According to PET-MAD-S 1.6 (machine-learned potential), Sc4GeBiTe2 (P2/m) has a bulk elastic modulus of 60 GPa. At the DFT (PBEsol) level, Pb4CdSTe4 (R-3m) shows a bulk elastic modulus of 50 GPa.